When TiMoSi3C5 [P3m1] (-1% biaxial strain in the (0001) plane) is calculated with DFT (r2SCAN), the strain normal to the (0001) plane is 0.500 %.
When Ga2PAs [P3m1] (under biaxial strain of -0.5% in the (0001) plane) is calculated with DFT (r2SCAN), the strain normal to the (0001) plane is 0.175 %.
We ran DFT (r2SCAN) on Cu3Ir2Pt [P-6m2] (under biaxial strain of +2.25% in the (0001) plane) and found that its strain normal to the (0001) plane is -1.894 %.
We ran DFT (r2SCAN) on Zr2Hf [P6/mmm] (under biaxial strain of -1.5% in the (0001) plane) and found that its strain normal to the (0001) plane is 0.601 %.
We ran DFT (r2SCAN) on Al2PAs [P3m1] (-2.4% biaxial strain in the (0001) plane) and found that its strain normal to the (0001) plane is 1.131 %.
When Ti3Zr3Ge2As [P-62m] (under biaxial strain of +2% in the (0001) plane) is calculated with DFT (r2SCAN), the strain normal to the (0001) plane is -1.993 %.
When 2H-NiBaO3 (under biaxial strain of +1% in the (0001) plane) is calculated with DFT (r2SCAN), the strain normal to the (0001) plane is -0.262 %.
We ran DFT (r2SCAN) on NiAs-type SnPt [P63/mmc] (under biaxial strain of -0.75% in the (0001) plane) and found that its strain normal to the (0001) plane is 0.458 %.
When Ba3Lu4O9 [R32] (-1% biaxial strain in the (0001) plane) is calculated with DFT (r2SCAN), the strain normal to the (0001) plane is 0.528 %.
When GaIn3S3Se3 [R3] (under biaxial strain of -3% in the (0001) plane) is calculated with DFT (r2SCAN), the strain normal to the (0001) plane is 2.669 %.
When Mo2WSe2Te4 [P3m1] (under biaxial strain of +1% in the (0001) plane) is calculated with r²SCAN+rVV10, the strain normal to the (0001) plane is -0.438 %.
We ran hybrid DFT (HSE06) on HgCdMg2Te4 [P3m1] (under biaxial strain of +1% in the (0001) plane) and found that its strain normal to the (0001) plane is -0.761 %.
We ran DFT (r2SCAN) on IrRuMoO6 [P3m1] (under biaxial strain of -1% in the (0001) plane) and found that its strain normal to the (0001) plane is 0.848 %.
When Sn2CdPb2S5 [R-3m] (under biaxial strain of +1.5% in the (0001) plane) is calculated with DFT (r2SCAN), the strain normal to the (0001) plane is -1.578 %.
We ran HSE06+D3 on GaBNAs [P-6m2] (under biaxial strain of -1% in the (0001) plane) and found that its strain normal to the (0001) plane is 0.209 %.
We ran DFT (r2SCAN) on RbK2LaBr6 [R3] (-1% biaxial strain in the (0001) plane) and found that its strain normal to the (0001) plane is 1.456 %.